Crystal	Space group	System	Functional	Remark	Result
bixbyite In₂O₃	-	selenium dopant on an oxygen site (SeO), in its lowest form at each charge	DD-r2SCAN	not checked against measurements	defect relaxation volume in charge state +2 at E_F = E_VBM 17.7 Å3; relaxation volume ΔV_rel of the +2 charge state, Fermi energy at the conduction band edge 29.1 Å3; (dE_f/dε_∥)_min over orientations, (001) biaxial strain, tension positive, q = +2, E_F = E_VBM -291 meV/%; (dE_f/dε_∥)_max over orientations, (001) biaxial strain, tension positive, q = +2, E_F = E_VBM -48 meV/%; dE_f/dε for uniaxial stress ∥ [110] (ε > 0 in tension, q = +2, E_F = E_VBM, min. over orientations) -125 meV/%; formation energy change per unit tensile strain under [110] uniaxial stress, highest value over orientations, q = +2, E_F at the valence band maximum 13 meV/%
cuprite Cu₂O	-	zinc dopant on a copper site (ZnCu), in its lowest form at each charge	HSEsol	not checked against measurements	relaxation volume in charge state 0 2.8 Å3
Al₅W	P6₃22	tungsten on the aluminum site (WAl), the 2d Al site	r2SCAN	-	relaxation volume V_rel calculated with a supercell of 216 lattice sites 1.7 Å3; separation between the defect atom and its nearest Al neighbour 2.72 Å
wurtzite AlN	P6₃mc	interstitial lithium atom (Liᵢ), in the lowest form on its migration path	HSE06	not checked against measurements	defect relaxation volume in charge state +1 at E_F = E_VBM 4.0 Å3; relaxation volume ΔV_rel of the +1 charge state, Fermi energy at the conduction band edge 11.0 Å3
zinc-blende InP	F-43m	interstitial hydrogen atom (Hᵢ), in its lowest form at each charge	r2SCAN	-	defect relaxation volume in charge state +1 at E_F = E_VBM 14.1 Å3; relaxation volume ΔV_rel of the +1 charge state, Fermi energy at the conduction band edge 27.8 Å3; linear strain dependence of the formation energy under in-plane biaxial tension on (001), defect charge +1, Fermi level pinned at the valence band edge -55 meV/%; dE_f/dε for uniaxial stress ∥ [110] (ε > 0 in tension, q = +1, E_F = E_VBM, min. over orientations) -37 meV/%; formation energy change per unit tensile strain under [110] uniaxial stress, highest value over orientations, q = +1, E_F at the valence band maximum -18 meV/%
θ-CuAl2	I4/mcm	Zn on Cu's site	PBEsol	not checked against measurements	relaxation volume 4.2 Å3; slope of the defect formation energy versus biaxial strain in the (001) plane (tensile positive) -34 meV/%; slope of defect formation energy vs. axial tensile strain, uniaxial stress in the [100] direction -11 meV/%
ZnTe	F-43m	vacant Te site at the coherent twin boundary lying on the (111) plane, a rotation twin, charge 0	r2SCAN	-	relaxation volume far from the fault -13.5 Å3
α-quartz SiO2	P3221	interstitial Pt, in its lowest form at each charge	r2SCAN	not checked against measurements	defect relaxation volume in charge state +1 at E_F = E_VBM 16.5 Å3; relaxation volume ΔV_rel of the +1 charge state, Fermi energy at the conduction band edge 31.4 Å3
wurtzite GaN	P6₃mc	antimony dopant on a nitrogen site (SbN), in its lowest form at each charge	DD-r2SCAN	not checked against measurements	defect relaxation volume in charge state +1 at E_F = E_VBM 23.2 Å3; relaxation volume ΔV_rel of the +1 charge state, Fermi energy at the conduction band edge 29.3 Å3; linear strain dependence of the formation energy under in-plane biaxial tension on (001), defect charge +1, Fermi level pinned at the valence band edge -436 meV/%; dE_f/dε for uniaxial stress ∥ [100] (ε > 0 in tension, q = +1, E_F = E_VBM, min. over orientations) -189 meV/%; formation energy change per unit tensile strain under [100] uniaxial stress, highest value over orientations, q = +1, E_F at the valence band maximum -126 meV/%
zinc-blende SiGe	-	interstitial manganese atom (Mnᵢ), an ordered alloy, in its lowest form at each charge	DD-r2SCAN	not checked against measurements	defect relaxation volume in charge state +2 at E_F = E_VBM 13.0 Å3; relaxation volume ΔV_rel of the +2 charge state, Fermi energy at the conduction band edge 7.7 Å3; linear strain dependence of the formation energy under in-plane biaxial tension on (001), defect charge +2, Fermi level pinned at the valence band edge -91 meV/%; dE^f/dε under [110] uniaxial tension, charge state +2, E_F = E_V -44 meV/%
rutile GeO₂	-	nickel dopant on a germanium site (NiGe), in its lowest form at each charge	HSE06	not checked against measurements	relaxation volume in charge state 0 -2.2 Å3; slope of the defect formation energy versus biaxial strain in the (001) plane (tensile positive) for charge state 0 49 meV/%; slope of defect formation energy vs. axial tensile strain, uniaxial stress in the [100] direction, q = 0 14 meV/%
InGaZnO₄	P2/m	tantalum dopant on a gallium site (TaGa), with its cations ordered, in its lowest form at each charge	r2SCAN	not checked against measurements	defect relaxation volume in charge state +2 at E_F = E_VBM 12.8 Å3; relaxation volume ΔV_rel of the +2 charge state, Fermi energy at the conduction band edge 19.1 Å3; linear strain dependence of the formation energy under in-plane biaxial tension on (001), defect charge +2, Fermi level pinned at the valence band edge 91 meV/%; dE^f/dε under [100] uniaxial tension, charge state +2, E_F = E_V 14 meV/%